DFT results

HSE06 run on rutile stannic oxide (No. 136), (Ga(Sn) + Zn(Sn)) complex, charge -2, spin 1/2, about Cs symmetry, nucleus: Sn with 6 O at 1.99 to 2.14 Å, 2.14 Å from the atom with the most spin (remark: the isotropic part lacks core polarization) finished: tin-119 hyperfine tensor eigenvalue with the smallest absolute value = 157 MHz, ¹¹⁹Sn HFC tensor principal value (second largest in magnitude) = 161 MHz, largest-magnitude principal value of the ¹¹⁹Sn hyperfine tensor = 183 MHz